a hydrogen-like model (on r²SCAN+rVV10's band mass) run on Ge2As2Se5 in P-3m1, No. 164, N_i defect (remark: a hydrogen-like estimate) finished: defect's acceptor level, above the valence-band top = 0.00 eV
a hydrogen-like model (on r²SCAN's band mass) run on chalcopyrite copper aluminum telluride, Zn_Al defect (remark: a hydrogen-like estimate) finished: defect's acceptor level, above the valence-band top = 0.06 eV, defect's deepest level, from the nearer band edge = 0.06 eV
r²SCAN, against HSE06's band edges run on CuZn2GaTe4 (copper zinc gallium telluride) in I-42m, No. 121, Sn_Te defect finished: defect's acceptor level, above the valence-band top = 0.62 eV, defect's deepest level, from the nearer band edge = 0.62 eV
r²SCAN, against HSE06's band edges run on Ga2SiS in I-42d, No. 122, Mn_Ga defect finished: defect's acceptor level, above the valence-band top = 1.07 eV, defect's deepest level, from the nearer band edge = 1.04 eV
r²SCAN, against HSE06's band edges run on pyrite platinum pernitride, Mn_Pt defect finished: defect's acceptor level, above the valence-band top = 1.54 eV, defect's deepest level, from the nearer band edge = 0.91 eV
r²SCAN, against HSE06's band edges run on Al2SiTe in I-42d, Si on Te's site finished: defect's acceptor level, above the valence-band top = 0.03 eV, defect's deepest level, from the nearer band edge = 0.37 eV
r²SCAN+rVV10, against HSE06's band edges run on ordered Mg0.8Cd0.2Se in P3m1, No. 156, Au_Mg defect finished: defect's acceptor level, above the valence-band top = 1.13 eV, defect's deepest level, from the nearer band edge = 1.13 eV
a hydrogen-like model (on r²SCAN+rVV10's band mass) run on CdBeTe2 (cadmium beryllium telluride) in Pna2_1, No. 33, Li_Cd defect (remark: a hydrogen-like estimate) finished: defect's acceptor level, above the valence-band top = 0.08 eV, defect's deepest level, from the nearer band edge = 0.08 eV